Simulation summary

[r²SCAN+rVV10] InTe (R3m), at 300 K: lattice thermal conductivity = 5.3 W/(m K), isotopically pure lattice thermal conductivity = 5.4 W/(m K), lattice thermal conductivity in 100 nm grains = 2.8 W/(m K), lattice thermal diffusivity = 4.7 mm²/s, isochoric heat capacity = 1.13 MJ/(m³ K), heat capacity weighted anharmonic linewidth percent of frequency = 1.1 [measured: InTe (I4/mcm): thermal conductivity = 0.5 W/(m K) (300 K, lattice part, approximate)]
[r2SCAN meta-GGA] SrZrWO6 (P-31c), at 300 K: lattice thermal conductivity = 3.3 W/(m K), isotopically pure lattice thermal conductivity = 3.3 W/(m K), lattice thermal conductivity in 100 nm grains = 2.6 W/(m K), lattice thermal diffusivity = 1.5 mm²/s, isochoric heat capacity = 2.16 MJ/(m³ K), heat capacity weighted anharmonic linewidth percent of frequency = 3.0